With r²SCAN+rVV10, we obtain for the band of the Hf-F stretch of F bonded to Hf and Mo (the higher in wavenumber of 2 such; 2 modes per cell) at the reacting site before the step O-MoF5* + H2O → O-MoF4(OH)* + HF (earlier: MoF6 binds at O-H and loses F as HF) on hydroxylated m-HfO2(-111) (2.3 terminal OH and 2.3 μ-OH per nm²) (1.3 nm² cell) (remark: such values missed their lab check in r2SCAN+rVV10; other bonds also changed, which the equation doesn't show; less sure, as it couples to atoms that were held) a harmonic wavenumber of the lowest mode in the band of 465 cm⁻¹, a highest harmonic normal-mode frequency within the band of 476 cm⁻¹, a harmonic vibrational frequency for an electric field normal to the surface of 476 cm⁻¹ and a harmonic wavenumber for an electric field parallel to the surface of 468 cm⁻¹.